## HfMoNi₆ [P6̄m2, no. 187]
DFT-r2SCAN results
shortest Ni–Ni distance: 2.41 Å
NN Hf–Ni separation: 2.55 Å
NN Mo–Ni separation: 2.56 Å

## FGaS [Pmn2₁, no. 31]
r²SCAN+rVV10 results
NN Ga–F separation: 1.76 Å
NN Ga–S separation: 2.29 Å

## Cr5NiIr6 [Immm]
DFT-r2SCAN results
NN Ni–Ir separation: 2.61 Å
NN Cr–Ir separation: 2.62 Å

## As₁₄Sr₃ [P2₁/c, no. 14]
r²SCAN+rVV10 results
shortest As–As distance: 2.38 Å
NN Sr–As separation: 3.19 Å

## CrGaV₆ [Pm3̄, no. 200]
DFT-r2SCAN results
shortest V–V distance: 2.30 Å
NN V–Cr separation: 2.63 Å
NN V–Ga separation: 2.66 Å

## O₇S₃Si₂Tb₄ [I4₁/amd, no. 141]
DFT-r2SCAN results
NN Si–O separation: 1.62 Å
NN Tb–O separation: 2.29 Å
NN Tb–S separation: 2.78 Å

## Y2Pd2Zn3 [C2/m]
DFT-r2SCAN results
NN Pd–Zn separation: 2.62 Å
NN Y–Pd separation: 2.83 Å

## AgCmSe₂ [P4̄2₁m, no. 113]
r²SCAN+rVV10 results
NN Ag–Se separation: 2.73 Å
shortest Cm–Se bond length: 2.88 Å

## Ba₂GaGeTe₅ [Cmc2₁, no. 36]
r²SCAN+rVV10 results
NN Ga–Te separation: 2.60 Å
NN Ge–Te separation: 2.66 Å
NN Ba–Te separation: 3.43 Å

## Sc2O(TeO3)2 [C2/c]
DFT-r2SCAN results
NN Te–O separation: 1.87 Å
NN Sc–O separation: 2.03 Å

## RbCuH2F8 [C2/m]
DFT-r2SCAN results
NN H–F separation: 0.95 Å
NN Cu–F separation: 1.76 Å
NN Rb–F separation: 2.90 Å

## Zr4CoGe3 [Pm]
DFT-r2SCAN results
NN Co–Ge separation: 2.49 Å
shortest Ge–Ge distance: 2.62 Å
NN Zr–Co separation: 2.70 Å
NN Zr–Ge separation: 2.73 Å